Simulation summary

Pd5Ag (No. 12), (001) in-plane biaxial strain of -1% | PBEsol | atomic volume: 15 Å3/atom
TiCo5 (No. 216) | PBEsol | magnetic moment: 1.1 μ_B/atom
LaZnPO (No. 166) | MACE-MPA-0 (machine-learned potential) | softest optical mode frequency at q = 0 (negative if unstable): 71.41 cm-1
Sn6S5 (C2/m), -1.6% uniaxial strain along [001] | CHGNet 0.3.0 (machine-learned potential) (remark: doubtful: it relaxed to a cell whose proportions differ from the given one's by over 8%) | atomic volume: 26 Å3/atom